| crystal | space group | case | theory | remark | result |
|---|---|---|---|---|---|
| RuCoNiSi6 | Imm2 | - | DFT-LDA | - | density of states within about 0.2 eV of the Fermi energy 0.387 states/eV per atom |
| ZrTiMo4N6 | P-3m1 | - | DFT (PBEsol) | - | unit-cell edge length a 2.864 Å; lattice parameter c 17.01 Å; calculated density 8.344 g/cm³; average nearest-neighbor distance 2.156 Å; shortest bond length from Ti to its first coordination sphere 2.124 Å; d_max from Ti to its first coordination shell 2.124 Å |
| MoWSe4 | - | freestanding sheet | DFT (r2SCAN) | - | ionization energy 5.29 eV |
| AlBN2 | C2/m | - | rev-vdW-DF2 | - | atomic volume 10.9 Å3/atom |
| Sb2SSeI2 | - | sheet, -3% biaxial strain in its plane | r2SCAN+D3(BJ) | doubtful | harmonic mean of the directional hole effective masses 1.483 mₑ |
| Pb3Ge5 | Pm | - | DFT (PBEsol) | - | formation energy per atom 0.25 eV atom⁻¹ |
| HfSiC2 | P3m1 | -1.5% biaxial strain in the (0001) plane | WC | - | harmonic mean of the directional hole effective masses 1.353 mₑ |
| TiNiGe2Si2 | F222 | - | SevenNet-0 (machine-learned potential) | without LO-TO splitting | ω_max(Γ) 273 cm^-1 |